Simulation summary

ZrNb5 in Cmmm, no. 65
functional: DFT-r2SCAN
minimum Nb–Nb interatomic distance: 2.81 Å
distance between the nearest zirconium and niobium atoms: 2.94 Å

Ca3NpO6 in R-3
functional: DFT-r2SCAN
distance between the nearest neptunium and oxygen atoms: 2.06 Å
distance between the nearest calcium and oxygen atoms: 2.30 Å

Ag2Au6Sn in C2/m
functional: DFT-r2SCAN
distance between the nearest silver and gold atoms: 2.85 Å
distance between the nearest gold and tin atoms: 2.87 Å

SrCu2F6 in C2/m, no. 12
functional: r2SCAN+U
distance between the nearest copper and fluorine atoms: 1.90 Å
distance between the nearest strontium and fluorine atoms: 2.42 Å

YFeAl11 in C2/m, no. 12
functional: DFT-r2SCAN
distance between the nearest iron and aluminum atoms: 2.55 Å
minimum Al–Al interatomic distance: 2.57 Å
distance between the nearest yttrium and aluminum atoms: 3.23 Å

AgSbCl6 in P42/m
functional: r2SCAN+rVV10
distance between the nearest antimony and chlorine atoms: 2.38 Å
distance between the nearest silver and chlorine atoms: 2.65 Å

Th4Sb2AsP in P2/m, no. 10
functional: r2SCAN+rVV10
distance between the nearest thorium and phosphorus atoms: 2.91 Å
distance between the nearest thorium and arsenic atoms: 2.97 Å
distance between the nearest thorium and antimony atoms: 3.17 Å

RbNp3O9 in P1, no. 1
functional: r2SCAN+U
distance between the nearest neptunium and oxygen atoms: 1.91 Å
distance between the nearest rubidium and oxygen atoms: 3.10 Å

C16H13IN2O in P-1, no. 2
functional: r2SCAN+rVV10
distance between the nearest hydrogen and oxygen atoms: 1.00 Å
distance between the nearest carbon and hydrogen atoms: 1.08 Å
distance between the nearest carbon and nitrogen atoms: 1.29 Å
minimum C–C interatomic distance: 1.38 Å
distance between the nearest carbon and oxygen atoms: 1.40 Å
distance between the nearest carbon and iodine atoms: 2.11 Å

CsAg2HfF8 in C2/m, no. 12
functional: DFT-r2SCAN
distance between the nearest hafnium and fluorine atoms: 2.00 Å
distance between the nearest silver and fluorine atoms: 2.14 Å
distance between the nearest cesium and fluorine atoms: 2.97 Å

Ag2RuF8 in C2/m
functional: DFT-r2SCAN
distance between the nearest ruthenium and fluorine atoms: 1.87 Å
distance between the nearest silver and fluorine atoms: 2.20 Å

Mg16Al12Sn in Cm, no. 8
functional: DFT-r2SCAN
minimum Al–Al interatomic distance: 2.66 Å
distance between the nearest magnesium and aluminum atoms: 2.86 Å
distance between the nearest aluminum and tin atoms: 2.89 Å
minimum Mg–Mg interatomic distance: 3.02 Å

Y10Ga3Si3 in P-62m, no. 189
functional: DFT-r2SCAN
distance between the nearest yttrium and silicon atoms: 2.94 Å
distance between the nearest yttrium and gallium atoms: 2.96 Å

VRuRhGe in I-4m2, no. 119
functional: DFT-r2SCAN
distance between the nearest ruthenium and germanium atoms: 2.63 Å
distance between the nearest vanadium and rhodium atoms: 2.63 Å
distance between the nearest vanadium and ruthenium atoms: 2.63 Å

Ca2Os2Si2C in C2/m, no. 12
functional: DFT-r2SCAN
distance between the nearest osmium and carbon atoms: 1.88 Å
distance between the nearest osmium and silicon atoms: 2.40 Å
distance between the nearest calcium and carbon atoms: 2.67 Å

Sr2TiF7 in P21/c, no. 14
functional: r2SCAN+U
distance between the nearest titanium and fluorine atoms: 1.99 Å
distance between the nearest strontium and fluorine atoms: 2.44 Å

Zr2Ni in C2/m, no. 12
functional: DFT-r2SCAN
minimum Ni–Ni interatomic distance: 2.53 Å
distance between the nearest zirconium and nickel atoms: 2.61 Å

BaNd2In2O7 in P42/mnm, no. 136
functional: DFT-r2SCAN
distance between the nearest indium and oxygen atoms: 2.11 Å
distance between the nearest neodymium and oxygen atoms: 2.28 Å
distance between the nearest barium and oxygen atoms: 2.75 Å

SrPtSn2Si in I4mm
functional: DFT-r2SCAN
distance between the nearest platinum and silicon atoms: 2.32 Å
distance between the nearest platinum and tin atoms: 2.70 Å
distance between the nearest strontium and silicon atoms: 3.43 Å

KNa2UBr6 in R3, no. 146
functional: r2SCAN+U
distance between the nearest sodium and bromine atoms: 2.92 Å
distance between the nearest uranium and bromine atoms: 2.94 Å
distance between the nearest potassium and bromine atoms: 3.21 Å

Rb2CaCdP2 in Ibam, no. 72
functional: r2SCAN+rVV10
distance between the nearest cadmium and phosphorus atoms: 2.74 Å
distance between the nearest calcium and phosphorus atoms: 2.84 Å
distance between the nearest rubidium and phosphorus atoms: 3.41 Å

MgRh2Ge in P4/mmm
functional: DFT-r2SCAN
distance between the nearest magnesium and rhodium atoms: 2.63 Å
distance between the nearest rhodium and germanium atoms: 2.63 Å

Sc12Co6Al in Im-3, no. 204
functional: DFT-r2SCAN
minimum Co–Co interatomic distance: 2.15 Å
distance between the nearest scandium and cobalt atoms: 2.48 Å
distance between the nearest scandium and aluminum atoms: 3.16 Å

beta-Nb3Cl8 in R-3m, no. 166
functional: r2SCAN+rVV10
distance between the nearest niobium and chlorine atoms: 2.43 Å